amorphous In-Ga-Zn-O (In:Ga:Zn = 3:2:1), O atom (bonded to 3 In at 2.10 to 2.22 Å), defect-free, quenched sample 8 by LAK on r2SCAN geometries (remark: such values missed their lab check; a learned potential made the glass) → C_Q(¹⁷O) -4.54 MHz
gaseous Cr(CO)4(OH2), name: aquatetracarbonylchromium by r2SCAN-D4//ωB97X-D3(BJ) (remark: not checked against measurements) → adiabatic electron affinity (AEA) 1.48 eV, anion VDE 1.96 eV
polar orthorhombic (Pca21) Hf0.25Zr0.75O2 with Ti on 6.25% of the cation sites, stress-free, one quasi-random Zr23Hf7Ti2O64 cell, single domain, axis 1 the long one and 3 along the polarization as counted from fluorite by r2SCAN+rVV10 (remark: not checked against measurements) → piezoelectric coefficient d33 -2.9 pm/V, piezoelectric coefficient d31 -5.9 pm/V, piezoelectric coefficient d32 -3.2 pm/V, piezoelectric coefficient d15 -5.5 pm/V, piezoelectric coefficient d24 7.7 pm/V, clamped-film piezoelectric coefficient d33,f along c -5.28 pm/V
interstitial H near the interface of SiO2 on relaxed Si0.25Ge0.75(001), 0.4 Å into the Si0.25Ge0.75 from interface 1, bonded to 2 Si at charge +1, bonded to 1 Si at charge -1 by HISS (remark: one site in one model; a metastable level in HSE06; the same calculation in HSE06 missed its lab check) → (+1/0) charge transition level above the VBM of Si0.25Ge0.75 0.90 eV